Computed values

| formula | case | theory | remark | reaction energy of ligand uptake [eV] |
|---|---|---|---|---|
| fluorinated α-Al2O3(0001), with 10.2 F per nm² | reaction Al* + CO(g) → Al(CO)* at a top Al atom (originally bonded to 3 F and 3 O), in a rebuilt form of the surface, 1.37 nm² cell | RPBE//r²SCAN+rVV10 | not checked against measurements; the surface has many rebuilt forms, and lower ones may exist | -0.47 |
| fluorinated monoclinic ZrO2(-111), with 18.0 F per nm² | reaction Zr* + N2H4(g) → Zr(N2H4)* at a top Zr atom (originally bonded to 6 F; already out on the surface, 6.4 Å from its lattice site), in a rebuilt form of the surface, 1.33 nm² cell | RPBE//r²SCAN+rVV10 | not checked against measurements; a state may be metastable; includes a rearrangement of the surface; the surface has many rebuilt forms, and lower ones may exist; the surface is metastable, as it has a lower form | 0.52 |
| glassy GaF3 | reaction Ga(Me2amd)2* + F* + H(Me2amd)(g) → Ga(Me2amd)3* + HF(g) (Me2amd = N,N'-dimethylacetamidinate) at a top Ga atom (originally bonded to 5 F), 1.39 nm² cell | RPBE//r²SCAN+rVV10 | not checked against measurements; a state may be metastable; crowded by its periodic images; one site of one small amorphous model | 0.55 |
| (001) surface of CuCl2 | reaction Cu(PEt3)* + PEt3(g) → Cu(PEt3)2* at a top Cu atom (originally bonded to 4 Cl), 1.67 nm² cell | rev-vdW-DF2//r²SCAN+rVV10 | not checked against measurements; a lower magnetic state may exist; a state may be metastable; a structure isn't fully relaxed; another spin state is close in energy; includes a change of distant moments; its electronic state is in doubt | -1.46 |
| (110) surface of NiF2 | reaction Ni* + F* + HCOOH(g) → Ni(HCOO)* + HF(g) at a top Ni atom (originally bonded to 5 F), 1.20 nm² cell | RPBE//r²SCAN+rVV10 | not checked against measurements | -0.21 |
| clean bixbyite Y2O3(111) | reaction Y(tfac)2* + Htfac(g) → Y(tfac)3* + H* (on O) (tfac = trifluoroacetylacetonate) at a top Y atom (originally bonded to 5 O), 1.94 nm² cell | r²SCAN+rVV10 | not checked against measurements; a state may be metastable | -2.37 |
| (001) surface of SnF4 | reaction Sn(PEt3)* + PEt3(g) → Sn(PEt3)2* at a top Sn atom (originally bonded to 6 F), 1.65 nm² cell | HSE06-D3(BJ)//r²SCAN+rVV10 | not checked against measurements; a state may be metastable | 0.24 |
| α-AlF3(01-12) at its sixfold site | reaction Al(SCH3)* + F* + CH3SH(g) → Al(SCH3)2* + HF(g) at a top Al atom (originally bonded to 6 F), 1.92 nm² cell | rev-vdW-DF2//r²SCAN+rVV10 | not checked against measurements | 0.70 |
| (10-10) surface of LaCl3 | reaction La* + Cl* + C2H6(g) → La(C2H5)* + HCl(g) at a top La atom (originally bonded to 8 Cl), 1.96 nm² cell | RPBE//r²SCAN+rVV10 | not checked against measurements | 3.00 |
| amorphous HfOF2 | reaction HfI2* + F* + SiI4(g) → HfI3* + SiFI3(g) at a top Hf atom (originally bonded to 6 F), 1.39 nm² cell | rev-vdW-DF2//r²SCAN+rVV10 | not checked against measurements; a state may be metastable; one site of one small amorphous model | -0.05 |
| β-PbF2(111) | reaction PbBr* + F* + SiBr4(g) → PbBr2* + SiFBr3(g) at a top Pb atom (originally bonded to 7 F), 1.35 nm² cell | RPBE//r²SCAN+rVV10 | not checked against measurements; may include a rearrangement of the surface | -0.23 |
| ZrF4 (β polymorph), (-111) surface | reaction Zr(OCH3)2* + F* + CH3OH(g) → Zr(OCH3)3* + HF(g) at a top Zr atom (originally bonded to 6 F), 1.80 nm² cell | ωB97M-V//r²SCAN+rVV10 | not checked against measurements; a state may be metastable | 0.37 |